Simulation summary

r2SCAN predicts that Zr₂MoMnGe₂ (space group P-4m2) has a maximum atomic magnetic moment μ_max of 3.38 Bohr magnetons, a μ_0M_s of 0.00 T, an absolute spin polarisation at the Fermi level of 0.00 % and an energy change from FM to the most stable non-FM ordering of -12 meV per magnetic atom.
RPBE predicts that the (421) surface plane of Mo₂P (space group Pnnm) (remark: on (421), next to Mo, at a higher saddle than the lowest, with the bond at 1.20 Å) has a transition-state energy ETS for dissociative adsorption of N₂ with the RPBE functional of -0.12 eV.